r2SCAN predicts that Li on Ga's site next to Si on Ga's site in wurtzite GaN [P63mc] (charge -1, Cs symmetry, local vibrational mode: the 3rd highest of 5 found about its light atoms) (remark: further local modes may be missing; may lie within the host's longitudinal optical band) has a fraction of the mode's kinetic energy on a nearby N atom (smaller contribution of 2 such atoms) of 0.03.

r2SCAN predicts that C on the Si site complexed with Sn on the Si site in α-quartz silicon dioxide [P3_221] (charge +1, C1 symmetry, local vibrational mode: the 2nd highest of 2) has a mode kinetic energy fraction on the defect C of 0.65, a mode kinetic energy fraction on O at 1.28 Å from the defect's C of 0.12, a mode kinetic energy fraction on O at 1.29 Å from the defect's C of 0.12, a mode kinetic energy fraction on O at 1.27 Å from the defect's C of 0.07 and an angle between the c axis and the displacement of the defect C atom of 64 deg.

r2SCAN predicts that Mg on the Si site complexed with P on the Si site in β-trisilicon tetranitride (charge -1, C1 symmetry, local vibrational mode: the highest of 4 found about its light atoms, mostly of atoms other than the defect's P) (remark: further local modes may be missing) has a mode kinetic energy fraction on N at 1.57 Å from the defect's P of 0.42, a kinetic energy fraction of the mode localized on a N atom near the defect of 0.27 and a mode kinetic energy fraction on the defect P of 0.09.

r2SCAN gives Sb on Si's site next to interstitial C in diamond cubic Si [Fd-3m] (charge +1, Cs symmetry, local vibrational mode: the 3rd highest of 3, mostly of atoms other than the defect's C) (remark: less sure, as it changed much in a smaller cell) a fraction of the mode's kinetic energy on a Si atom 1.77 Å from the defect's C atom of 0.28, a fraction of the mode's kinetic energy on a Si atom 1.81 Å from the defect's C atom of 0.24 and a fraction of the mode's kinetic energy on a Si atom 1.73 Å from the defect's C atom of 0.11.

r2SCAN predicts that F in an interstitial position complexed with O in an interstitial position in 4H-carborundum [P6_3mc] (4H polytype, charge +1, Cs symmetry, local vibrational mode: the only one, mainly a stretch of C-O) has a fraction of the mode's kinetic energy on a C atom 1.39 Å from the defect's O atom of 0.52, a mode kinetic energy fraction on the defect O of 0.44 and an angle between the c axis and the displacement of the defect O atom of 68 deg.

r2SCAN predicts that N on O's site next to interstitial H in monoclinic HfO2 [P21/c] (charge +2, at a 3-fold site of O, C1 symmetry, local vibrational mode: the highest of 3, mainly a stretch of N-H) has a mode kinetic energy fraction on the defect H of 0.93 and a mode kinetic energy fraction on the defect N of 0.07.